| Crystal | Space group | Case | Method | Remark | Result |
|---|---|---|---|---|---|
| Ti3SeS2 | P-6m2, hexagonal | vanadium-on-Ti substitution (next to 3 S and 3 Se), 16.7% V | PBEsol | - | average DOS within approximately ±0.4 eV of the Fermi level 0.507 states/eV per atom |
| Pt3SSe5 | Cm, monoclinic | As-on-Se substitution (site 5 of 5), 1 in 15 | r²SCAN+D3(BJ) | - | average DOS within approximately ±0.4 eV of the Fermi level 0.170 states/eV per atom |
| MnPt2Ni9 | P2/m | - | PBEsol | - | average DOS within approximately ±0.4 eV of the Fermi level 1.373 states/eV per atom; spin polarization near EF -33.81 %; largest single-site spin moment (m_max) 3.081 μ_B |
| Ti | Fm-3m | - | revPBE | - | average DOS within approximately ±0.4 eV of the Fermi level 1.695 states/eV per atom |
| zirconium tin telluride (ZrSnTe4) | P-3m1, trigonal | Bi-on-Sn substitution, 1 in 4 | LDA | - | average DOS within approximately ±0.4 eV of the Fermi level 0.452 states/eV per atom |
| Ag2Co2AlGaO6 | Pmm2 | - | PBE+rVV10L | not the ground state | average DOS within approximately ±0.4 eV of the Fermi level 0.361 states/eV per atom; spin polarization near EF -89.26 %; largest single-site spin moment (m_max) 2.545 μ_B |
| potarite (PdHg) | P4/mmm, tetragonal | Ga-on-Hg substitution, 1 in 16 | r2SCAN | - | average DOS within approximately ±0.4 eV of the Fermi level 0.317 states/eV per atom |
| Ta2V2TeSe7 | - | 2D sheet | PBEsol | - | average DOS within approximately ±0.4 eV of the Fermi level 0.531 states/eV per atom; spin polarization near EF 18.21 %; largest single-site spin moment (m_max) 1.203 μ_B |
| 6R-CaSi2 | R-3m | In substituting for Si (site 1 of 2), 1 in 16 | r2SCAN | - | average DOS within approximately ±0.4 eV of the Fermi level 0.130 states/eV per atom |
| titanium niobium tantalum carbide (Ti2NbTa2C5) | R3m, rhombohedral | P-on-C substitution (site 3 of 5), 20% P | WC | - | average DOS within approximately ±0.4 eV of the Fermi level 0.431 states/eV per atom |
| Ga6PNAs3Sb | P1, triclinic | Si-on-As substitution (site 3 of 3), 1 in 12 | r2SCAN | - | average DOS within approximately ±0.4 eV of the Fermi level 0.083 states/eV per atom |
| vanadium molybdenum nitride (VMoN2) | P63/mmc, hexagonal | neutral vacant Mo site, 32-atom cell | r2SCAN | - | average DOS within approximately ±0.4 eV of the Fermi level 0.483 states/eV per atom |
| niobium rhenium silicide (NbReSi) | P31m, trigonal | Sb-on-Si substitution (6-fold site), 1 in 9 | r2SCAN | - | average DOS within approximately ±0.4 eV of the Fermi level 0.449 states/eV per atom |
| aluminum zirconium carbide (Al4Zr2C5) | R-3m, rhombohedral | Cd-on-Al substitution (site 2 of 2), 25% Cd | r2SCAN | - | average DOS within approximately ±0.4 eV of the Fermi level 0.330 states/eV per atom |
| Mn-Pt-Ni compound MnPtNi6 | P4/mmm, tetragonal | - | PBEsol | - | average DOS within approximately ±0.4 eV of the Fermi level 1.372 states/eV per atom; spin polarization near EF -22.77 %; largest single-site spin moment (m_max) 2.990 μ_B |
| molybdenum tungsten silicide (Mo3WSi8) | Immm, orthorhombic | - | WC | - | average DOS within approximately ±0.4 eV of the Fermi level 0.127 states/eV per atom |
| Ti4Ge3Si5 | C2, monoclinic | neutral Ti-on-Ge antisite (site 3 of 3), 36-atom cell | r2SCAN | - | average DOS within approximately ±0.4 eV of the Fermi level 0.410 states/eV per atom |
| hafnium niobium aluminum carbide (HfNbAlC) | P-6m2, hexagonal | Zr-on-Nb substitution (site 1 of 2), 25% Zr | r2SCAN | - | average DOS within approximately ±0.4 eV of the Fermi level 0.314 states/eV per atom |
| niobium tungsten sulfide (NbWS4) | P-6m2, hexagonal | neutral vacant Nb site, 24-atom cell | PBE | - | average DOS within approximately ±0.4 eV of the Fermi level 0.282 states/eV per atom |
| ZrTiSi4 | Amm2 | neutral Si vacancy (site 4 of 4), 30-atom cell | revPBE | - | average DOS within approximately ±0.4 eV of the Fermi level 0.298 states/eV per atom |
| Ru-Ni-Al compound RuNiAl2 | P4/mmm, tetragonal | - | PBEsol | - | average DOS within approximately ±0.4 eV of the Fermi level 0.379 states/eV per atom |
| ZrNiGeSi | Pm | Sb substituting for Si (4-fold site), 12.5% Sb | PBEsol | - | average DOS within approximately ±0.4 eV of the Fermi level 0.528 states/eV per atom |
| SnGe5Si2 | P3m1, trigonal | neutral vacant Sn site, 32-atom cell | LAK | - | average DOS within approximately ±0.4 eV of the Fermi level 0.220 states/eV per atom |
| Sc6CdIn | P-6m2 | Zr substituting for Sc (site 2 of 2), 1 in 18 | r2SCAN | doubtful: the average over energy may be far from the value at the Fermi level itself, and can even change the other way | average DOS within approximately ±0.4 eV of the Fermi level 1.249 states/eV per atom |